Computed values

| Crystal | Symmetry | Theory | r2SCAN E_g w/o SOC [eV] |
|---|---|---|---|
| SrNaAs | P-62m | r2SCAN meta-GGA | 1.51 |